Compound; Space group; Case; Theory; Cleavage energy Ecl [J m⁻²]
2H-niobium disulphide; No. 194; 2D sheet, N = 3 layers; PBE+D3(BJ); 0.6
HfSSe; No. 12; 2D sheet, N = 3 layers; PET-OMAD-S+D3(BJ) (machine-learned potential); 0.7
ordered W0.5Mo0.5SeTe; No. 31; 2D sheet, layer count 1; PBE+D3(BJ); 0.5
hexagonal gallium(II) telluride; -; 2D sheet, layer count 1; PBE+D3(BJ); 0.3
hafnium trisulfide (HfS3); No. 11; 2D sheet, layer count 1; PBE+D3(BJ); 0.4
platinum(IV) sulfide (PtS2); No. 164; 2D sheet, N = 2 layers; rev-vdW-DF2; 0.4
ordered Sb2Se0.5S0.5Te2; No. 6; 2D sheet, layer count 1; PBE+D3(BJ); 0.4
2H-tin(IV) sulfide; -; 2D sheet, N = 3 layers; DFT (LDA); 0.3